Eu$_2$RhPd intermetallic in #38 was studied in r2SCAN+U, with Eu²⁺ and U = 5 eV, where its position of the lowest empty 4f level by r2SCAN+U equals 9.3 eV and its position of the highest filled 4f level by r2SCAN+U equals -0.9 eV.
Cs2Xe6S in Fm-3m was studied in HSE06, where its calculated least direct gap equals 0.20 eV.
Within r2SCAN, BaFe$_2$TeSe$_2$ in #6 is found to have a calculated least direct gap of 1.02 eV.
the iron indium oxide FeInO$_3$ in #160 was studied in r2SCAN+U, where its largest atomic moment equals 3.83 μB, its magnetisation equals 0.00 T and its lead of parallel spins over the best other order equals -198 meV per magnetic atom.
KTaF6 in P2/c was studied in r2SCAN+rVV10, where its formation energy equals -3.53 eV per atom.
CsV4Sb12 in Im-3 (double counting: fixed, kelvin: 600) was studied in PBEsol+DMFT at 600 K with a fixed double counting, paramagnetic, where its paramagnet's gap by DMFT equals 0.0 eV, its paramagnet's largest lasting local moment along one axis by DMFT equals 2.6 μB and its largest instantaneous local moment along one axis by DMFT equals 3.00 μB.
Within r2SCAN, manganese oxyhydroxide (MnO(OH)) in #12 is found to have a lead of parallel spins over the best other order of -61 meV per magnetic atom.
Within PBE, the iron scandium oxide Fe$_2$ScO$_6$ in #162 is found to have a net magnetic moment of 0.00 μB per atom.
Within PET-OMat, Reuss's bound at 300 K, on a structure that the potential relaxed and DFT didn't, U3Rh2HgZn3 in P-62m is found to have a Reuss bulk modulus at 300 K by a learned potential of 101 GPa.
Within PBE, Zr$_3$OS in #63 is found to have a net magnetic moment of 0.00 μB per atom.
CuMnO(SO$_4$) in #12 was studied in r2SCAN, where its density equals 3.72 g/cm³, its energy above competing phases equals 50 meV/atom and its cohesive energy equals 4.47 eV/atom.
Within r2SCAN, CuSnF6 in P-1 is found to have a calculated least direct gap of 1.11 eV.
GdMg6Pt3 in P63/m was studied in r2SCAN, where its volume equals 20.3 Å³ per atom.
Within r2SCAN+U, rubidium niobate (RbNbO$_3$) in #160 is found to have a density of 5.48 g/cm³ and an energy above competing phases of 28 meV/atom.
KYTe2 in R-3m was studied in r2SCAN+rVV10, where its density equals 4.55 g/cm³, its energy above competing phases equals -161 meV/atom and its cohesive energy equals 4.23 eV/atom.
Within r2SCAN, the calcium copper nitride CaCuN in #131 is found to have a calculated least direct gap of 0.52 eV.